crystal, symmetry, system, expt., method, electron effective mass [m0]
Mg₃H₄O₅, P-3m1, -2% uniaxial strain along [1-100], -, PBEsol+D3, 0.43
high quartz (SiO₂), -, +2% biaxial strain in the (0001) plane, "SiO2 (amorphous): electron mass = 0.5 m_e (film, tunnelling effective mass, thermally grown thin oxide, Fowler-Nordheim tunnelling)", GLLB-SC, 0.56
Al₂YLaO₆, I-42m, -1% biaxial strain in the (001) plane, -, optB86b-vdW, 0.67
AlGaInP₃, P3m1, -, -, DFT-PBE, 0.12